crystal; system; theory; remark; result
amorphous Si46N32C26H28 (SiCN:H, [H] = 21 at.%); reaction Si-N + H2 → Si-H + H-N of one molecule with one Si-N bond, at one 1.84 Å bond picked for a low product, with the attacked Si bonded to 1 N and 3 C, and the leaving N to 3 Si at angles of 84° and 132° to the bond; PBE0-D3(BJ) on r2SCAN+rVV10 geometries; "the same calculation in r2SCAN+rVV10 missed its lab check on reaction energies; the glass is a bond-switching model; this glass's gap and easiest reactions may be those of defects"; energy change on reaction, starting from the free gas and the gas-free glass (negative when favoured) -1.03 eV
the reaction HBr* → Br* + H* on Al-terminated γ-TiAl(110) precovered with 7.3 Br per nm²; 1.37 nm² cell; r2SCAN+rVV10//rev-vdW-DF2; "not checked against measurements; the surface itself rearranges; an adsorbed state may be short-lived; the layer has a lower arrangement that the search missed; may include a further rebuilding of the surface; the slab's lower magnetic state isn't used"; reaction energy with each species adsorbed separately -2.06 eV
the reaction CHCHO* → C2H2* + O* on Ir(100); -; RPBE//rev-vdW-DF2; not checked against measurements; reaction energy with each species adsorbed separately -0.44 eV
surface reaction SiH3CH3* → CH3* + SiH3* over Si-terminated tetragonal MoSi2(112) pre-covered by 16.9 F atoms per square nanometre; 1.24 nm² cell; rev-vdW-DF2; "not checked against measurements; the surface itself rearranges; the layer rearranges into a higher form than its reference, and a lower one may exist; the layer has a lower arrangement that the search missed; may include a further rebuilding of the surface"; reaction energy with each species adsorbed separately 1.10 eV